Calculations on Ti2Co2SiGe (No. 6) (Pm ordered phase, 42% dissimilar pairs) with PET-OMat-S (machine-learned potential) yield an E_form of -0.72 eV atom⁻¹. With r2SCAN, we obtain for MnP-type PdSi (under an applied pressure of 1.5 GPa) a theoretical bandgap energy of 0.00 eV. In the lab, PdSi (B31, Pnma) at ambient pressure shows a band gap of 0 eV (a metal, no gap). With HLE16, we obtain for HfTe2 (No. 122) (fixed GeTe2 cell) a theoretical bandgap energy of 0.98 eV. Calculations on IrCo3 (No. 44) ((001) biaxial strain, ε = +1.6%) with HSE06 yield a DOS within ~0.2 eV of EF of 0.351 states/eV per atom, an electron spin polarization in an energy window around EF of -23.03 % and a highest spin moment of any atom of 2.130 Bohr magnetons. With GAM, we obtain for Pd2NiSn (No. 123) a DOS within ~0.2 eV of EF of 0.543 states/eV per atom and an avg. Fermi velocity vF of 1.941 10⁵ m/s. With PBEsol, we obtain for Zr3Bi2P (No. 63) a Debye temperature ΘD from the average sound velocity of 316.5 K. With PET-OMAD-S (machine-learned potential), we obtain for TiVGe2 (No. 25) a wavenumber of the lowest-lying optical phonon at the Brillouin zone centre (negative if imaginary) of 91.36 cm^-1. Calculations on ScAl2Ga2N5 (No. 119) ((001) biaxial strain, ε = +0.5%) with MACE-MPA-0+D3(BJ) (machine-learned potential) yield an E_strain of 0.334 meV atom⁻¹ and an average in-plane stress (tensile positive) of 0.918 GPa. With PBEsol+DMFT, we obtain for ZrCrPt6 (No. 123) (fixed VCrPt6 cell) a largest lasting magnetic moment of any d shell in the paramagnetic regime of 3.587 Bohr magnetons and a maximum equal-time d-shell moment of 3.806 Bohr magnetons. Calculations on a 2D slab of Ge2Bi2Se5 (in-plane strain: +0.5%, biaxial) with PBEsol yield a conduction band minimum below the vacuum level of 4.95 eV. Calculations on C2F6Hg2O6S2 (No. 2) (under an applied pressure of 1.5 GPa) with HSE06+D3 yield a unit-cell parameter a of 5.033 Å, a b lattice parameter of 5.210 Å, a c-axis lattice parameter of 9.632 Å, a volumetric mass density of 4.664 g/cc and a ⟨dNN⟩ of 1.473 Å. With r2SCAN+D3(BJ), we obtain for NbPtS2Se2 (No. 6) (under an applied pressure of 4 GPa) a theoretical bandgap energy of 0.00 eV. Calculations on Sn4PbAs2 (No. 1) with PET-OMat-S (machine-learned potential) yield a wavenumber of the lowest-lying optical phonon at the Brillouin zone centre (negative if imaginary) of 10.61 cm^-1. With HSE06, we obtain for Ga4AlBAs6 (No. 156) ((11-20) biaxial strain, ε = -2%) an εzz (z normal to the (11-20) plane) of 1.120 %. Calculations on Pb2STe (R3m) (R3m order with 38% unlike pairs) with LDA (remark: doubtful: it includes the strain energy of another functional's geometry) yield an E_form of -0.55 eV atom⁻¹. Calculations on β′-MoO3 (P21/c) (at 4.5 GPa) with PBEsol (remark: doubtful) yield an electron effective mass m* of 0.64 mₑ.